Computed values

α-cristobalite SiO2(101) with 4.9 single silanols per nm², C atom (in C7H12NOZr; bonded to 3 H and N; one of 2 alike) of the adsorbed product of the step O-Zr(C5H5)(NMe2)2* + H2O → O-Zr(C5H5)(NMe2)(OH)* + HNMe2 (earlier: ZrCp(NMe2)3 binds at O-H and loses NMe2 as HNMe2), coverage 0.61 per nm² / r2SCAN+rVV10 (remark: the product may have lower forms) / distance from C to its nearest bonded H neighbour 1.09 Å / distance from C to its farthest bonded H neighbor 1.10 Å / d(C–N) 1.46 Å / vertical offset Δz from the highest non-H atom of the pre-adsorption surface 2.7 Å
O-covered Mo(110) (0.50 ML, threefold sites, 2×1), C atom (bonded to 3 H and N; C-N 1.45 Å) of intact adsorbed HfCp(NMe2)3, coverage = 0.89/nm2 / r2SCAN+rVV10 (remark: at best metastable, as a reacted form is lower) / distance from C to its nearest bonded H neighbour 1.08 Å / distance from C to its farthest bonded H neighbor 1.10 Å / vertical offset Δz from the highest non-H atom of the pre-adsorption surface 2.6 Å